θ-TaN(0001), with a full layer of NH in the places of the next N versus amorphous HfO2 with 6.7 OH per nm², initial uptake of MoO2Cl2 with no inhibitor, precursor at 10 Pa; transition-state theory on r2SCAN+rVV10 (no better than guessing on published processes) (remark: this method missed its lab check on sticking probabilities; first steps on ideal surfaces, not a film's selectivity; one patch of a glass that a learned potential made; the limits are for a further step that takes 1 s or no time; this approach missed its lab check on selectivity); lower limit of log10 of the uptake rate on NH-covered TaN over that on HfO2 (400 °C): -5.6; lower limit of log10 of the uptake rate on NH-covered TaN over that on HfO2 (550 °C): -5.3; upper limit of log10 of the uptake rate on NH-covered TaN over that on HfO2 (400 °C): -4.2; upper limit of log10 of the uptake rate on NH-covered TaN over that on HfO2 (550 °C): -4.1